{"formula": "bare Mo(110)", "case": "MoO2Br2 adsorbed on a full inhibitor layer of acetic acid (bound by AcOH → C2H3O* + O* + ½ H2; 3.9 per nm²), 1.54 nm² cell", "xc": "r2SCAN+rVV10", "remark": "not checked against measurements", "molecular adsorption energy, E(surface + molecule) − E(surface) − E(molecule) [eV]": -2.16}
{"formula": "bare TiN(100)", "case": "reaction EtSH → SH* + C2H5* (EtSH = ethanethiol), 1.16 nm² cell", "xc": "RPBE//r2SCAN+rVV10", "remark": "not checked against measurements", "energy change of reaction from isolated reactants to adsorbed products [eV]": -0.23}
{"formula": "gas-phase reaction WCl6 + NH3 → WCl5(NH2) + HCl", "xc": "PBE0-D3(BJ)", "remark": "not checked against measurements; the barrier from the reactants' complex may be much higher", "one-step barrier height in enthalpy at 298 K with respect to the free reactants [kJ mol⁻¹]": 68.2, "ΔS^‡ of the elementary step at 298 K and 1 bar, vs. separated reactants [J/(mol K)]": -137}
{"formula": "methyl-functionalized amorphous SiO₂ (model of SiOCH) with 2.8 Si-CH₃/nm² and 1.4 OH/nm²", "case": "reaction O-[C4H12NSi]* + Ru(acac)3 → O-Ru(acac)2* + [C4H12NSi]acac (Ru(acac)3 = tris(acetylacetonato)ruthenium) at a full inhibitor layer of bis(dimethylamino)dimethylsilane (bound by SiMe2(NMe2)2 + H* → SiC4H12N* + C2H7N; 0.7 per nm²), surface cell area 1.45 nm², p = 10 Pa", "xc": "transition-state theory on r2SCAN+rVV10", "remark": "not checked against measurements; a higher saddle may lie on the way; crowded by its periodic images; one patch of a glass that a learned potential made; the slab may have a lower form; with estimated vibrations", "base-10 logarithm of the per-site net rate in s⁻¹ at 150 °C, assuming no competing reactions": -36.2, "base-10 logarithm of the per-site net rate in s⁻¹ at 250 °C, assuming no competing reactions": -30.2, "base-10 logarithm of the per-site net rate in s⁻¹ at 350 °C, assuming no competing reactions": -26.1}
{"formula": "CuAu-I ordered InGaAs₂", "sg": "No. 115", "case": "Cu_Ga, ordered alloy, lowest-energy configuration for each charge state", "xc": "DFT-HSE06", "remark": "not checked against measurements", "formation energy change ΔE_form at the VBM for defect charge -1 and a -1.5% hydrostatic change in cell volume [meV]": -33, "formation energy change ΔE_form at the VBM for defect charge -1 and a +1.5% hydrostatic change in cell volume [meV]": 31, "E_form(ε_biax = -2%) − E_form(ε_biax = 0), (001) plane, q = -1, E_F = E_V [meV]": 2, "E_form(ε_biax = +2%) − E_form(ε_biax = 0), (001) plane, q = -1, E_F = E_V [meV]": -47, "ΔE_form (-1% strain, uniaxial stress ∥ [100] of tetragonal cell, q = -1, E_F at VBM) [meV]": -37, "ΔE_form (+1% strain, uniaxial stress ∥ [100] of tetragonal cell, q = -1, E_F at VBM) [meV]": -37}
{"formula": "C (carbon)", "sg": "No. 227", "case": "intrinsic-type stacking fault on the (111) plane", "xc": "HSE06 on r2SCAN geometries", "fault energy per unit area [mJ/m²]": 315}
{"formula": "a free-standing (111) film of 5 cation layers cut from monoclinic (P21/c) Hf0.5Zr0.5O2", "case": "Hf and Zr in alternate planes, with 3 NH3 taken up on each face per 49 Å² cell", "xc": "r2SCAN+rVV10", "remark": "not checked against measurements", "diagonal component of the surface stress tensor along the 7.29 Å cell edge (tension positive) [N/m]": 2.72, "in-plane surface stress normal to the 7.29 Å lattice vector (positive = tensile) [N/m]": -0.04, "surface shear stress magnitude along the 7.29 Å cell vector [N/m]": 0.44}
{"formula": "gas-phase ligand exchange Ni(CH2CHCH2)Cp + Al(CH3)2Cl → NiCpCl + Al(CH2CHCH2)(CH3)2", "xc": "ωB97X-D3(BJ)", "entropy of reaction at 298 K and 1 bar [J/(mol K)]": 16.2, "vibrational zero-point term in Δ_rH [kJ mol⁻¹]": -2.7}
{"formula": "bare α-Al2O3(0001)", "case": "surface Al atom (bonded to 3 O, and to C of the adsorbate; 0.7 Å above the adsorbate-free surface's top heavy atom) beside reacted SiHMe3 (split into C2H7Si (on Al and O) and CH3 (on Al)), coverage 0.73 per nm²", "xc": "r2SCAN+rVV10", "remark": "other products may be lower", "shortest Al–O bond length [Å]": 1.73, "max. Al-O bond distance [Å]": 1.93, "Al(surface)-C(adsorbate) bond distance [Å]": 1.97}
{"formula": "a single Co adatom on one layer of pseudomorphic W on Ta(110)", "xc": "transition-state theory on PBEsol with r2SCAN+rVV10's prefactor", "remark": "not checked against measurements; the added element's arrangement is assumed", "surface-diffusion hop rate per path, lowest-barrier direction, 25 °C [s⁻¹]": 66, "surface-diffusion hop rate per path, lowest-barrier direction, 100 °C [s⁻¹]": 8100, "surface-diffusion hop rate per path, lowest-barrier direction, 250 °C [s⁻¹]": 1.9e+06, "surface-diffusion hop rate per path, lowest-barrier direction, 400 °C [s⁻¹]": 4.1e+07}
{"formula": "reaction HBr* → Br* + H* on Si-terminated C54-TiSi2(111) precovered with 8.8 Br per nm²", "case": "surface cell area 1.36 nm²", "xc": "RPBE//rev-vdW-DF2", "remark": "the layer has a lower arrangement that the search missed; the surface itself rearranges; the layer rearranges into a higher form than its reference, and a lower one may exist; the search may have missed a lower arrangement of the layer; may include a further rebuilding of the surface; the layer is metastable", "apparent activation barrier, referenced to the gas-phase reactant [eV]": 1.32}
{"formula": "AlHMe2 adsorbed on Ru(0001), with a quarter layer of O in hcp hollows (2×2)", "case": "coverage 0.99 per nm², reacted: split into AlCH4 (on O and Ru) and CH3 (on Ru), 1 Al-C bond opened", "xc": "r2SCAN+rVV10", "remark": "not checked against measurements; counts from the monomer, though the vapour can be largely dimers; other products may be lower", "reactive adsorption energy from the gas (negative if exothermic) [eV]": -3.25}